* FeCoGa2 in P4/mmm: OFR2 enthalpy of formation -0.14 eV atom⁻¹
* IrO<sub>6</sub>Sc<sub>3</sub> in R-3: r²SCANh calculated direct gap E<sub>g</sub>^dir 3.48 eV, calculated E<sub>gap</sub> with SO coupling 3.32 eV, mass density 6.03 g cm⁻³, energy above the convex hull of competing phases 51 meV per atom
* OZr<sub>4</sub> in R-3, (01-15) facet: r²SCAN+rVV10 work function Φ 3.39 eV
* wolframite-type O<sub>4</sub>ScTa, neutral vacancy on the tantalum sublattice (VTa), Ta-rich conditions: r2SCAN meta-GGA E<sub>f</sub> 15.95 eV
* Hg<sub>7</sub>RuTe<sub>16</sub>Tl<sub>16</sub> in P1: r²SCAN+rVV10 enthalpy of formation -0.20 eV atom⁻¹
* B<sub>3</sub>Co<sub>10</sub>Mn in Fm-3m, (100) facet: r2SCAN meta-GGA surface formation energy 2.59 J/m²
* Ge<sub>3</sub>TaTi<sub>4</sub> in I4/mcm: r2SCAN meta-GGA magnetization M 0.00 μ_B/atom
* Bi<sub>7</sub>O<sub>32</sub>V<sub>8</sub>W in P1: r2SCAN meta-GGA largest site-resolved magnetic moment 1.23 μ_B, magnetic polarization J 0.00 T, E(lowest non-FM order) − E(FM) -5 meV per magnetic atom
* TlSr8Cu15O16 in C2, no spin: HSE06 hybrid DFT mean atomic volume 15.4 Å3/atom
* Ba3MnO5 in I4/mcm: r²SCAN+U enthalpy of formation -2.64 eV atom⁻¹
* NdTe in Fm-3m: DFT (PBEsol) shear modulus G 23 GPa, elastic modulus 63 GPa
* BaBr<sub>2</sub>O<sub>6</sub> in C2/c, (001) facet: r2SCAN meta-GGA surface formation energy 0.28 J/m²
* B<sub>2</sub>O<sub>5</sub>SrZn in C2: derived from HSE06, and from the study of doping limits (r²SCAN, against HSE06's band edges) doping-limit window width 2.92 eV
* SeSn<sub>3</sub>Te<sub>2</sub> in P-3m1: r²SCAN+rVV10 bulk modulus K 50 GPa
* Mg<sub>5</sub>S<sub>4</sub>Se in I4/mmm: r2SCAN meta-GGA static dielectric constant for point-charge screening 15.8
* FeRu3O8 in Immm: r2SCAN meta-GGA enthalpy of formation -1.27 eV atom⁻¹
* Y4C7 in P21/c: HSE06 with spin-orbit coupling ΔE<sub>g</sub> (smallest vertical gap minus band gap, HSE06 with SOC) 0.37 eV, decrease in the HSE06 bandgap on including SOC 0.00 eV
* GdZn<sub>2</sub> in Imma, (121) facet: r2SCAN meta-GGA work function Φ 3.58 eV
* HfZr3O in Pm-3m: r²SCAN+rVV10 mean atomic volume 18.5 Å3/atom
* Ni<sub>2</sub>P<sub>2</sub>Tm in I4/mmm: r2SCAN meta-GGA shear modulus G 92 GPa, elastic modulus 232 GPa
* As<sub>3</sub>SbTe<sub>6</sub> in P2<sub>1</sub>/m, (20-5) facet: r²SCAN+rVV10 surface formation energy 0.21 J/m²
* O<sub>12</sub>Re<sub>3</sub>Yb in P6<sub>3</sub>/m: r2SCAN meta-GGA (remark: the magnetic order is undecided) largest site-resolved magnetic moment 0.96 μ_B, magnetic polarization J 0.04 T, E(lowest non-FM order) − E(FM) 0.0 meV per magnetic atom
* CoCu<sub>6</sub>O<sub>8</sub> in Fm-3m, (111) facet: r2SCAN meta-GGA r²SCAN ΔE<sub>ads</sub>(H) -1.55 eV, r²SCAN adsorption energy of CH<sub>3</sub> -0.30 eV, atomic hydrogen adsorption energy minus CH<sub>3</sub> adsorption energy from the r²SCAN meta-GGA -1.25 eV
* K<sub>2</sub>O<sub>4</sub>W in I4/mmm: r2SCAN meta-GGA magnetization M 0.00 μ_B/atom